Calculated properties

crystal & case & functional & remark & dissociation energy (T = 0 K) [eV] \\
\hline
removal of one neutral hydrogen atom from TiHF$_2$⁺ in vacuum to leave TiF$_2$⁺ & - & ωB97M-V//ωB97X-D3(BJ) & not checked against measurements & 1.59 \\
gas-phase dissociation SiH2(NEtMe)⁻ → SiH2 + NEtMe⁻ & - & ωB97M-V//ωB97X-D3(BJ) & not checked against measurements & 3.44 \\
gas-phase dissociation Se(OH)(OMe)⁻ → Se(OMe)⁻ + OH & - & ωB97M-V//ωB97X-D3(BJ) & not checked against measurements & 1.73 \\
gas-phase dissociation Te(SiMe3)⁻ → Te + SiMe3⁻ & - & ωB97M-V//ωB97X-D3(BJ) & not checked against measurements & 4.18 \\
gas-phase dissociation Ir(OMe)3⁺ → Ir(OMe)2⁺ + OCH3 & - & ωB97M-V//ωB97X-D3(BJ) & not checked against measurements & 2.35 \\
F⁺ elimination from SFBr⁺ in vacuum to yield SBr & - & ωB97M-V//ωB97X-D3(BJ) & not checked against measurements & 11.45 \\
SiFBr$_2$I⁻(g) → SiFBrI(g) + Br⁻(g) & - & ωB97M-V//ωB97X-D3(BJ) & not checked against measurements & 1.93 \\
dissociation of gaseous Te(SiH$_3$)Cl⁻ into TeCl and SiH$_3$⁻ & - & ωB97M-V//ωB97X-D3(BJ) & not checked against measurements & 2.97 \\
gas-phase dissociation MePO3H2⁺ → CH3P(O)OH + OH⁺ & parent molecule: methylphosphonic acid & ωB97M-V//ωB97X-D3(BJ) & not checked against measurements & 7.98 \\
the gas-phase dissociation LaF2⁺ → LaF + F⁺ & - & ωB97M-V//ωB97X-D3(BJ) & not checked against measurements; spin-contaminated & 18.46 \\
gas-phase dissociation CH2OMe⁺ → HCHO⁺ + CH3 & parent molecule: methoxymethyl radical & ωB97M-V//ωB97X-D3(BJ) & not checked against measurements & 4.19 \\
the gas-phase dissociation SiClI⁻ → SiI + Cl⁻ & - & ωB97M-V//ωB97X-D3(BJ) & not checked against measurements & 2.24 \\
dissociation of gas-phase RuF(NH2)⁺ into Ru(NH2)⁺ and F & - & ωB97M-V//ωB97X-D3(BJ) & not checked against measurements & 3.53 \\
the gas-phase dissociation TeMe(NCO)⁺ → Te(NCO) + CH3⁺ & - & ωB97M-V//ωB97X-D3(BJ) & not checked against measurements & 3.78 \\
the gas-phase dissociation SnMe3(NMe2)⁺ → SnMe2(NMe2) + CH3⁺ & - & ωB97M-V//ωB97X-D3(BJ) & not checked against measurements & 5.58 \\
gas-phase dissociation PdH(acac)⁺ (rearranged) → Pd(acac) + H⁺ & acac: acetylacetonato & ωB97M-V//ωB97X-D3(BJ) & not checked against measurements & 9.16 \\
anion dissociation (AsO$_2$F⁻ → AsO$_2$⁻ + F, gas phase) & - & ωB97M-V//ωB97X-D3(BJ) & not checked against measurements & 3.25 \\
gas-phase dissociation BMe(NEtMe)⁺ → B(NEtMe)⁺ + CH3 & - & ωB97M-V//ωB97X-D3(BJ) & not checked against measurements & 5.54 \\
gas-phase dissociation SeMeCl⁻ → SeCl⁻ + CH3 & - & ωB97M-V//ωB97X-D3(BJ) & not checked against measurements & 1.62 \\
anion dissociation (HfF$_2$Cl⁻ → HfFCl⁻ + F, gas phase) & - & ωB97M-V//ωB97X-D3(BJ) & not checked against measurements & 6.86 \\
F⁺ elimination from ZrF$_2$(OH)⁺ in vacuum to yield ZrF(OH) & - & ωB97M-V//ωB97X-D3(BJ) & not checked against measurements; a ground state's spin is unsure & 17.10 \\
the gas-phase dissociation AsHMe⁻ → AsMe⁻ + H & - & ωB97M-V//ωB97X-D3(BJ) & not checked against measurements & 3.05 \\
the gas-phase dissociation Ta(NH2)2⁻ → Ta(NH2)⁻ + NH2 & - & ωB97M-V//ωB97X-D3(BJ) & not checked against measurements & 4.44 \\
MnOCl$_2$⁻(g) → MnOCl(g) + Cl⁻(g) & - & ωB97M-V//ωB97X-D3(BJ) & not checked against measurements; spin-contaminated & 2.76 \\
the gas-phase dissociation MoH2F4⁻ → MoHF4⁻ + H & - & ωB97M-V//ωB97X-D3(BJ) & not checked against measurements & 1.71 \\
the gas-phase dissociation HfCp(OMe)3⁻ → HfCp(OMe)2⁻ + OCH3 & - & ωB97M-V//ωB97X-D3(BJ) & not checked against measurements; the ion is at best metastable & 4.04 \\
H⁺ elimination from TeH(CF$_3$)⁺ in vacuum to yield Te(CF$_3$) & - & ωB97M-V//ωB97X-D3(BJ) & not checked against measurements & 6.95 \\
unimolecular gas-phase decomposition of the rearranged AsS$_2$ monocation to AsS⁺ + S & - & ωB97M-V//ωB97X-D3(BJ) & not checked against measurements & 2.66 \\
gas-phase dissociation ZnH(OtBu)⁺ → ZnH + OtBu⁺ (rearranged) & - & ωB97M-V//ωB97X-D3(BJ) & not checked against measurements; unsure, as CCSD(T) disagrees & 0.74 \\
TiCl$_2$(NH$_3$)⁻(g) → TiCl(NH$_3$)(g) + Cl⁻(g) & - & ωB97M-V//ωB97X-D3(BJ) & not checked against measurements; a ground state's spin is unsure; spin-contaminated & 2.11 \\
the gas-phase dissociation SF3⁻ → SF2⁻ + F & - & ωB97M-V//ωB97X-D3(BJ) & not checked against measurements & 3.97 \\
gas-phase dissociation Hf(MeCp)Me(OMe)⁻ → HfMe(OMe)⁻ + MeCp & - & ωB97M-V//ωB97X-D3(BJ) & not checked against measurements; more diffuse functions might bind the anion more & 4.24 \\